Computed values

At the r2SCAN level, Ag1 Cu2 La1 in Cmcm, #63 shows a CIELAB lightness L* of 79, a colour parameter a* of 5, a yellowness (b*) of 7 and a chroma (C*_ab) of 8.
At the r2SCAN level, La3Ni2Cu3 in Cmcm shows a CIELAB lightness L* of 80, a colour parameter a* of 0.00, a yellowness (b*) of 2 and a chroma (C*_ab) of 2.
According to r2SCAN, Al5 Cu1 Ni2 Ti2 in P4/mbm, #127 has a CIELAB lightness L* of 79, a colour parameter a* of 3, a yellowness (b*) of 9 and a chroma (C*_ab) of 9.
According to r2SCAN, B1 Fe4 Tm1 in P6/mmm, #191 has a CIELAB lightness L* of 80, a colour parameter a* of 1, a yellowness (b*) of 3 and a chroma (C*_ab) of 3.
According to r2SCAN, As1 Ge1 Sc2 in Cmcm, #63 has a CIELAB lightness L* of 72, a colour parameter a* of -3, a yellowness (b*) of 1 and a chroma (C*_ab) of 4.
According to r2SCAN, B2 NdHg has a CIELAB lightness L* of 78, a colour parameter a* of 2, a yellowness (b*) of 1 and a chroma (C*_ab) of 2.
According to r2SCAN+rVV10, Ca2 Sc1 Te4 Y1 in P2/m, #10 has a CIELAB lightness L* of 45, a colour parameter a* of -1, a yellowness (b*) of -15 and a chroma (C*_ab) of 16.
At the r2SCAN level, ScZr6In in P4/mmm shows a CIELAB lightness L* of 81, a colour parameter a* of 3, a yellowness (b*) of 6 and a chroma (C*_ab) of 6.
At the r2SCAN level, Mo1 O5 Pb1 Rb1 in C2/c, #15 shows a CIELAB lightness L* of 42, a colour parameter a* of 23, a yellowness (b*) of -2 and a chroma (C*_ab) of 23.
At the r2SCAN level, Mg6RhGa2 in P-62m shows a CIELAB lightness L* of 87, a colour parameter a* of 3, a yellowness (b*) of 3 and a chroma (C*_ab) of 4.
At the r2SCAN level, Rh1 Sb1 Sc1 in Pnma, #62 shows a CIELAB lightness L* of 73, a colour parameter a* of -2, a yellowness (b*) of 1 and a chroma (C*_ab) of 2.
At the r2SCAN+rVV10 level, P2 Se6 Ta1 in R3, #146 shows a CIELAB lightness L* of 67, a colour parameter a* of 0.00, a yellowness (b*) of 9 and a chroma (C*_ab) of 9.
At the r2SCAN level, Pt7Ag6 in R-3m shows a CIELAB lightness L* of 83, a colour parameter a* of 0.00, a yellowness (b*) of 7 and a chroma (C*_ab) of 7.
According to r2SCAN, LaAg2In2 in I4/mmm has a CIELAB lightness L* of 77, a colour parameter a* of 4, a yellowness (b*) of 16 and a chroma (C*_ab) of 16.
According to r2SCAN, Au3 Ca2 Pt1 Sn4 in P-4m2, #115 has a CIELAB lightness L* of 76, a colour parameter a* of 3, a yellowness (b*) of 4 and a chroma (C*_ab) of 5.
According to r2SCAN, B2 Ni13 Tb3 in P6/mmm, #191 has a CIELAB lightness L* of 83, a colour parameter a* of -1, a yellowness (b*) of 3 and a chroma (C*_ab) of 3.